First-principles data

| formula | space group | case | method | remark | result |
|---|---|---|---|---|---|
| CaMn2Co5 | Cmcm | - | r2SCAN | the magnetic order is undecided | max. atomic moment 3.44 Bohr magnetons; saturation magnetic polarisation Js 1.51 T; absolute spin polarisation at the Fermi level 34 %; lowest energy among non-FM spin configurations, referenced to FM 0.0 meV per magnetic atom |
| Ti4SiN3 | P63/mmc | (10-10) surface | r2SCAN | - | specific surface energy 1.65 J/m^2 |